Computed values

According to ωB97X-D3(BJ), gaseous Si2H4⁺ (doublet, cation of: disilene) has a sum of Hirshfeld atomic charges within each SiH2 group of 0.50 e and a Hirshfeld Nα − Nβ for each SiH2 group of 0.50.